DFT results

According to PET-OMat-S (machine-learned potential), PdNiSi2 (space group Pmn21) has a lowest optical phonon at the zone centre (negative if imaginary) of 101.6 cm⁻¹.